First-principles data

- MgIn4 (space group C2): r2SCAN meta-GGA ΔHf 0.0 eV per atom
- ScPd8Ag2 (space group C2/m): r2SCAN meta-GGA ΔHf -0.4 eV per atom
- RbY3F10 (space group P63mc): r2SCAN meta-GGA ΔHf -4.3 eV per atom
- Li2PaSe3 (space group Immm): r2SCAN meta-GGA ΔHf -1.6 eV per atom
- TlGaP2S7 (space group C2): r2SCAN meta-GGA ΔHf -0.4 eV per atom
- Sc3Te (space group P21/m): r2SCAN meta-GGA ΔHf -0.6 eV per atom
- CrNiRu3 (space group P21/m): r2SCAN meta-GGA ΔHf 0.1 eV per atom
- Sc4Zr2S9 (space group P-3c1): r2SCAN meta-GGA ΔHf -2.0 eV per atom
- K2FeCl5·H2O (space group Pnma): r2SCAN+U ΔHf -1.5 eV per atom
- Ti4Ta3Nb4 (space group C2/m): r2SCAN meta-GGA ΔHf 0.0 eV per atom
- Ba6AmCl2F12 (space group P-6): r2SCAN meta-GGA ΔHf -4.0 eV per atom
- C14H13NOS (space group P21): r2SCAN+rVV10 ΔHf 0.0 eV per atom
- Nb2V (space group I4/mmm): r2SCAN meta-GGA ΔHf 0.0 eV per atom
- RbReCl4 (space group Cmcm): r2SCAN+rVV10 ΔHf -1.4 eV per atom
- V2FeAl (space group I4/mmm): r2SCAN meta-GGA ΔHf -0.2 eV per atom
- Ir5Zn2GeB2 (space group P4/mbm): r2SCAN meta-GGA ΔHf -0.3 eV per atom
- Ca2GeSe4 (space group Ama2): r2SCAN+rVV10 ΔHf -1.4 eV per atom
- Ce2PuTaN6 (space group P21/c): r2SCAN meta-GGA ΔHf -1.4 eV per atom
- Cs4UO2(PO4)2 (space group P42/nmc): r2SCAN meta-GGA ΔHf -2.7 eV per atom
- Zn7In (space group Fm-3m): r2SCAN meta-GGA ΔHf 0.1 eV per atom
- PrNb3O9 (space group P21/c): r2SCAN meta-GGA ΔHf -3.1 eV per atom
- Mg2RuGe (space group P63/mmc): r2SCAN meta-GGA ΔHf -0.3 eV per atom
- Ag5Br5Cl2 (space group P-1): r2SCAN+rVV10 ΔHf -0.4 eV per atom
- RaV(PO4)2 (space group C2/m): r2SCAN+U ΔHf -2.8 eV per atom